Calculated properties

Q: What does a mean-field microkinetic model on rev-vdW-DF2 (worse than guessing on published processes) give for thermal ALD of Rh on Rh(111) from Rh(acac)3, then O2, then CH3OH (doses: 10 Pa for 2 s then 100 Pa for 10 s then 100 Pa for 10 s, with 5 s purges, acac: acetylacetonate) (remark: this model missed its lab check; the model has no sink for the precursor's carbon, so any that stays limits growth; self-limited growth)?
A: The net areal density of Rh atoms added per cycle at 300 °C is 0.66 atoms/nm² and the net areal density of Rh atoms added per cycle at 400 °C is 0.56 atoms/nm².